Simulation summary

| Formula | Space group | Theory | Calculated min. direct gap [eV] |
|---|---|---|---|
| ordered HgS₀.₆Se₀.₄ | C2 | HISS+SOC | 0.471 |